With r²SCAN, we obtain for HfZr₃N₄ (I4/mmm) (remark: without LO-TO splitting) a highest zone-center phonon frequency of 501 cm⁻¹.